| crystal | space group | functional | width of hyperbolic range [eV] | mean interband ε2 from 800 to 2500 nm |
|---|---|---|---|---|
| LaNi₂SnGe | P4/nmm | DFT (r2SCAN) | 0.00 | 27 |
| CaHf₄S₈ | R3̄m | DFT (r2SCAN) | 0.82 | 1.3 |